DFT results

crystal & space group & system & theory & remark & result \\
\hline
AlCTa$_{2}$ & P6$_{3}$/mmc & interstitial silver diffusion & RPBE on r²SCAN geometries & not checked against measurements & in-plane migration barrier, (001) plane 0.28 eV; solution energy at the highest saddle point, relative to bulk Ag 2.59 eV \\
diffusion of the interstitial C in bulk NiAl & - & - & r²SCAN & this method missed its lab check & migration energy (E$_{m}$) 0.43 eV \\
Os & P6$_{3}$/mmc & vacancy-mediated migration of iron, substitutional on the Os site, paired with V_Os & RPBE on r²SCAN geometries & not checked against measurements & in-plane migration barrier, (001) plane 2.67 eV; E$_{m}$ (3D), upper bound 2.79 eV; maximum saddle-point energy of the dopant-moving jumps, with the lowest dopant–vacancy pair as zero 1.52 eV; solute–vacancy binding energy (positive = attractive) 0.03 eV \\
CZr & Fm$\bar{3}$m & vacancy-mediated migration of rhenium, substitutional on the Zr site, paired with V_Zr & PBEsol on r²SCAN geometries & not checked against measurements; a lower path may be missing; activation energies built on it missed their lab check & migration barrier in all three dimensions 5.17 eV; maximum saddle-point energy of the dopant-moving jumps, with the lowest dopant–vacancy pair as zero 5.17 eV \\
Si$_{2}$Ta & P6$_{2}$22 & vacancy-mediated migration of potassium, substitutional on the Si site, paired with V_Si & RPBE on r²SCAN geometries & not checked against measurements; activation energies built on it missed their lab check & activation energy for migration in the [001] direction 2.45 eV; E$_{m}$ (3D), upper bound 2.56 eV; maximum saddle-point energy of the dopant-moving jumps, with the lowest dopant–vacancy pair as zero 2.25 eV \\
RuSi & Pm$\bar{3}$m & vacancy-mediated migration of tin, Sn substituting for Ru together with an Ru vacancy as the initial state, whose lowest-energy solute-vacancy complex places Sn on an Si site & PBEsol on r²SCAN geometries & not checked against measurements; an upper bound; activation energies built on it missed their lab check & migration barrier in all three dimensions 3.46 eV; maximum saddle-point energy of the dopant-moving jumps, with the lowest dopant–vacancy pair as zero 1.15 eV \\
ZrN & Fm-3m & Fe migration by the interstitial mechanism & PBEsol on r²SCAN geometries & not checked against measurements & migration barrier in all three dimensions 0.21 eV; solution energy at the highest saddle point, relative to bulk Fe 6.49 eV \\
C-type O$_{3}$Sc$_{2}$ & - & interstitial argon diffusion, path: the lowest for long-range travel, charge 0 & GGA-PBEsol & not checked against measurements & barrier height for migration 2.55 eV; migration volume (positive if pressure raises the barrier) 1.5 Å³; strain derivative of the migration barrier for biaxial strain in the (001) plane (tensile positive), minimum over orientations -93 meV/%; strain derivative of the migration barrier for biaxial strain in the (001) plane (tensile positive), maximum over orientations 81 meV/%; (∂E$_{m}$/∂ε)_min over orientations, uniaxial stress along [110], tension positive -81 meV/%; highest change in migration barrier per unit tensile strain over all orientations, uniaxial stress along [110] 93 meV/% \\